{"formula": "HfVGaN", "sg": "P-3m1", "xc": "r2SCAN meta-GGA", "Ga 4p PDOS per atom integrated over occupied states": 2.2, "centroid of the occupied Ga 4p PDOS (EF = 0) [eV]": -2.89, "N 2p PDOS per atom integrated over occupied states": 4.1, "centroid of the occupied N 2p PDOS (EF = 0) [eV]": -5.88}
{"formula": "Y2Mn3FeGe4", "sg": "No. 115", "xc": "r2SCAN meta-GGA", "ħω_p [eV]": 2.08, "rms Fermi velocity ⟨v_F²⟩^(1/2) [×10⁵ m/s]": 2.46, "electrical resistivity times electron MFP [×10⁻¹⁶ Ω m²]": 30.6, "plasma frequency along the direction where it is lowest [eV]": 1.77, "plasma frequency along the direction where it is highest [eV]": 2.22, "figure of merit ρλ along the optimal transport axis [×10⁻¹⁶ Ω m²]": 25.7}
{"formula": "Tl3Cr2PuSe6", "sg": "No. 12", "xc": "HSE06 hybrid DFT", "computed band gap Eg [eV]": 0.00}
{"formula": "HfZr14Ti", "sg": "No. 38", "xc": "r2SCAN meta-GGA", "Fermi-level DOS projected onto Hf 5d orbitals (per eV per Hf atom)": 0.89, "Fermi-level DOS projected onto Zr 4d orbitals (per eV per Zr atom)": 1.01, "Fermi-level DOS projected onto Ti 3d orbitals (per eV per Ti atom)": 1.02}